First-principles data

We ran PBE0 on P on Si's site next to a vacancy of Hf in HfSiO4 in I41/amd (remark: the host may rearrange around P_Si–v_Hf(+1); P_Si–v_Hf can rearrange into a lower defect) and found that its (+/-) thermodynamic transition level above the valence band edge is 1.82 eV.

When the Hf self-interstitial (Hf_i) in β-HfMo2O8 in C2/c is calculated with DD-RSH-CAM, the (4+/2+) thermodynamic transition level above the valence band edge is 3.08 eV, the (4+/2+) thermodynamic transition level below the conduction band edge is 2.47 eV, the (2+/+) thermodynamic transition level above the valence band edge is 3.67 eV, the (2+/+) thermodynamic transition level below the conduction band edge is 1.88 eV, the (+/0) thermodynamic transition level above the valence band edge is 3.94 eV and the (+/0) thermodynamic transition level below the conduction band edge is 1.61 eV.